{"formula": "AgCuF6K2", "sg": "Fm-3m", "xc": "HSE06", "largest atomic magnetic moment [μB]": 1.22, "saturation magnetic polarisation Js [T]": 0.00, "lowest energy among non-FM spin configurations, referenced to FM [meV per magnetic atom]": -20}
{"formula": "Ni3O8PtRb3", "sg": "R-3c", "xc": "r2SCAN+U", "remark": "the magnetic order is undecided", "largest atomic magnetic moment [μB]": 1.06, "saturation magnetic polarisation Js [T]": 0.17, "lowest energy among non-FM spin configurations, referenced to FM [meV per magnetic atom]": 0.2}
{"formula": "MnNV3", "sg": "Pm-3m", "xc": "r2SCAN", "largest atomic magnetic moment [μB]": 3.55, "saturation magnetic polarisation Js [T]": 0.07, "absolute spin polarisation at the Fermi level [%]": 41, "lowest energy among non-FM spin configurations, referenced to FM [meV per magnetic atom]": 5}
{"formula": "CrFe2O6Zn", "sg": "R3", "xc": "r2SCAN+U", "largest atomic magnetic moment [μB]": 3.93, "saturation magnetic polarisation Js [T]": 0.94, "lowest energy among non-FM spin configurations, referenced to FM [meV per magnetic atom]": -62}
{"formula": "O3Rb", "sg": "I4/mcm", "xc": "r2SCAN", "largest atomic magnetic moment [μB]": 0.30, "saturation magnetic polarisation Js [T]": 0.00, "lowest energy among non-FM spin configurations, referenced to FM [meV per magnetic atom]": -1}
{"formula": "Ni2O13Ta2Zr3", "sg": "Cm", "xc": "PBE", "largest atomic magnetic moment [μB]": 1.32, "saturation magnetic polarisation Js [T]": 0.05, "absolute spin polarisation at the Fermi level [%]": 6, "lowest energy among non-FM spin configurations, referenced to FM [meV per magnetic atom]": -27}
{"formula": "FeO6Pb2Re", "sg": "I4/mmm", "xc": "r2SCAN+U", "largest atomic magnetic moment [μB]": 3.52, "saturation magnetic polarisation Js [T]": 0.27, "absolute spin polarisation at the Fermi level [%]": 100, "lowest energy among non-FM spin configurations, referenced to FM [meV per magnetic atom]": 32}
{"formula": "Co2H2Li", "sg": "P-3m1", "xc": "PBEsol", "remark": "the magnetic order is undecided", "largest atomic magnetic moment [μB]": 0.94, "saturation magnetic polarisation Js [T]": 0.00, "absolute spin polarisation at the Fermi level [%]": 0.0, "lowest energy among non-FM spin configurations, referenced to FM [meV per magnetic atom]": -2}
{"formula": "ScFeSb", "sg": "Pnma", "xc": "r2SCAN", "largest atomic magnetic moment [μB]": 2.57, "saturation magnetic polarisation Js [T]": 0.40, "absolute spin polarisation at the Fermi level [%]": 79, "lowest energy among non-FM spin configurations, referenced to FM [meV per magnetic atom]": 20.2}
{"formula": "Fe3Na5O8", "sg": "C2/m", "xc": "r2SCAN+U", "remark": "the magnetic order is undecided", "largest atomic magnetic moment [μB]": 3.97, "saturation magnetic polarisation Js [T]": 0.00, "lowest energy among non-FM spin configurations, referenced to FM [meV per magnetic atom]": -15}
{"formula": "LiTi4CuAs2", "sg": "I4/mcm", "xc": "r2SCAN", "remark": "the magnetic order is undecided", "largest atomic magnetic moment [μB]": 0.69, "saturation magnetic polarisation Js [T]": 0.00, "absolute spin polarisation at the Fermi level [%]": 0.0, "lowest energy among non-FM spin configurations, referenced to FM [meV per magnetic atom]": -3}
{"formula": "C2MnU", "sg": "Pnma", "xc": "PBE", "largest atomic magnetic moment [μB]": 1.01, "saturation magnetic polarisation Js [T]": 0.28, "absolute spin polarisation at the Fermi level [%]": 21, "lowest energy among non-FM spin configurations, referenced to FM [meV per magnetic atom]": 5}
{"formula": "NiO4P", "sg": "Cmcm", "xc": "r2SCAN+U", "largest atomic magnetic moment [μB]": 1.76, "saturation magnetic polarisation Js [T]": 0.49, "absolute spin polarisation at the Fermi level [%]": 32, "lowest energy among non-FM spin configurations, referenced to FM [meV per magnetic atom]": 14.3}
{"formula": "TiNbO4", "sg": "Cmmm", "xc": "PBE", "largest atomic magnetic moment [μB]": 0.20, "saturation magnetic polarisation Js [T]": 0.08, "absolute spin polarisation at the Fermi level [%]": 28, "lowest energy among non-FM spin configurations, referenced to FM [meV per magnetic atom]": 2}
{"formula": "CrLiSe", "sg": "P4/nmm", "xc": "r2SCAN", "largest atomic magnetic moment [μB]": 3.81, "saturation magnetic polarisation Js [T]": 0.00, "lowest energy among non-FM spin configurations, referenced to FM [meV per magnetic atom]": -427}
{"formula": "RaLaCoMnO6", "sg": "P-1", "xc": "r2SCAN+U", "largest atomic magnetic moment [μB]": 2.96, "saturation magnetic polarisation Js [T]": 0.00, "lowest energy among non-FM spin configurations, referenced to FM [meV per magnetic atom]": -8}
{"formula": "Ba2MnO3", "sg": "P-1", "xc": "r2SCAN+U", "largest atomic magnetic moment [μB]": 3.84, "saturation magnetic polarisation Js [T]": 0.00, "lowest energy among non-FM spin configurations, referenced to FM [meV per magnetic atom]": -88}
{"formula": "PdF2-type F2Ni", "xc": "r2SCAN+U", "largest atomic magnetic moment [μB]": 1.76, "saturation magnetic polarisation Js [T]": 0.00, "lowest energy among non-FM spin configurations, referenced to FM [meV per magnetic atom]": -10, "experimental value": "F2Ni (tetragonal, P42/mnm): ordered moment 2 μB (for Ni, 23 K)"}
{"formula": "Ba4Mn2Nb2O11", "sg": "C2/m", "xc": "r2SCAN+U", "largest atomic magnetic moment [μB]": 3.99, "saturation magnetic polarisation Js [T]": 0.00, "lowest energy among non-FM spin configurations, referenced to FM [meV per magnetic atom]": -23}
{"formula": "AcBa3Fe4O12", "sg": "Im-3m", "xc": "r2SCAN+U", "largest atomic magnetic moment [μB]": 3.69, "saturation magnetic polarisation Js [T]": 0.79, "absolute spin polarisation at the Fermi level [%]": 100, "lowest energy among non-FM spin configurations, referenced to FM [meV per magnetic atom]": 19}
{"formula": "ClO5ReTc", "sg": "P4/nmm", "xc": "r2SCAN+rVV10", "largest atomic magnetic moment [μB]": 0.90, "saturation magnetic polarisation Js [T]": 0.00, "absolute spin polarisation at the Fermi level [%]": 0.0, "lowest energy among non-FM spin configurations, referenced to FM [meV per magnetic atom]": -78}
{"formula": "FeS", "sg": "I-4m2", "xc": "r2SCAN+rVV10", "largest atomic magnetic moment [μB]": 3.08, "saturation magnetic polarisation Js [T]": 0.00, "lowest energy among non-FM spin configurations, referenced to FM [meV per magnetic atom]": -265, "experimental value": "FeS (hexagonal): ordered moment 4 μB (for Fe, neutron diffraction)"}
{"formula": "GaMnTi", "sg": "P63/mmc", "xc": "PBE", "largest atomic magnetic moment [μB]": 2.65, "saturation magnetic polarisation Js [T]": 0.51, "absolute spin polarisation at the Fermi level [%]": 20, "lowest energy among non-FM spin configurations, referenced to FM [meV per magnetic atom]": 46}
{"formula": "Ga2LiNi3O8", "sg": "R-3m", "xc": "r2SCAN", "largest atomic magnetic moment [μB]": 0.86, "saturation magnetic polarisation Js [T]": 0.26, "lowest energy among non-FM spin configurations, referenced to FM [meV per magnetic atom]": 4.4}